First-principles data

Compound  Symmetry  System  Method  Result
ZrTi4N5  I4/m  (001) surface, 4.3 Å film  DFT (PBE)  average nearest-neighbour interatomic distance 2.094 Å; vertical distance between the film's topmost and bottommost nuclei 2.273 Å; shortest interatomic contact 2.077 Å
(100)-oriented Cu1 O3 Pb1 Sr1 surface  Imm2, orthorhombic  7.0-Å-thick slab  DFT (PBEsol)  average nearest-neighbour interatomic distance 2.060 Å; vertical distance between the film's topmost and bottommost nuclei 5.770 Å; shortest interatomic contact 1.912 Å
(11-20)-oriented Be1 F6 Pd1 surface  R-3, rhombohedral  4.8-Å-thick slab  DFT (PBE)  average nearest-neighbour interatomic distance 1.701 Å; vertical distance between the film's topmost and bottommost nuclei 4.409 Å; shortest interatomic contact 1.535 Å
Br2 Pb1  R-3m, rhombohedral  freestanding sheet, 1-layer  rVV10  average nearest-neighbour interatomic distance 3.083 Å; out-of-plane distance between the outermost atoms 3.463 Å; lattice constant a 4.418 Å
(100)-oriented Ge1 O4 Zr1 surface  I-4m2, tetragonal  7.7-Å-thick slab  DFT (PBE)  average nearest-neighbour interatomic distance 1.881 Å; vertical distance between the film's topmost and bottommost nuclei 6.223 Å; shortest interatomic contact 1.775 Å
O5 Ta2  -  thin film exposing the (010) face, approx. thickness 13 Å, S instead of the outermost O  DFT (PBE)  average nearest-neighbour interatomic distance 2.057 Å; out-of-plane distance between the outermost atoms 13.12 Å; distance from a substituent to the closest unsubstituted atom of the slab 2.328 Å
(10-10)-oriented Al1 As3 Ga1 In1 surface  P6_3mc, hexagonal  3.5-Å-thick slab  r2SCAN meta-GGA  average nearest-neighbour interatomic distance 2.431 Å; vertical distance between the film's topmost and bottommost nuclei 2.251 Å; shortest interatomic contact 2.399 Å
VNbN2  P3m1  (11-20) surface, 7.8 Å film  DFT (PBE)  average nearest-neighbour interatomic distance 1.911 Å; vertical distance between the film's topmost and bottommost nuclei 6.537 Å; shortest interatomic contact 1.829 Å
(100)-oriented C2 Ge1 Si3 surface  Imm2, orthorhombic  9.4-Å-thick slab  DFT (PBEsol)  average nearest-neighbour interatomic distance 1.957 Å; vertical distance between the film's topmost and bottommost nuclei 9.355 Å; shortest interatomic contact 1.802 Å
(11-20)-oriented Al2 Ga3 Sb5 surface  R3m, rhombohedral  8.7-Å-thick slab  DFT (PBEsol)  average nearest-neighbour interatomic distance 2.647 Å; vertical distance between the film's topmost and bottommost nuclei 7.196 Å; shortest interatomic contact 2.630 Å
BaCu2PAs  I4mm  (100) surface, 8.2 Å film  DFT (PBEsol)  average nearest-neighbour interatomic distance 2.507 Å; vertical distance between the film's topmost and bottommost nuclei 6.546 Å; shortest interatomic contact 2.239 Å
Ga2 Se1 Te1  Cm, monoclinic  freestanding sheet, 1-layer  r²SCAN+D3(BJ)  average nearest-neighbour interatomic distance 2.484 Å; out-of-plane distance between the outermost atoms 5.090 Å; lattice constant a 3.932 Å; cell length b 22.80 Å